Cs2NaLuF6 (space group #225) / DFT-r2SCAN / formation energy per atom: -3.59 eV/atom
MgZnTe2 (space group #122) / an optimally tuned hybrid with spin-orbit coupling / computed energy gap: 3.22 eV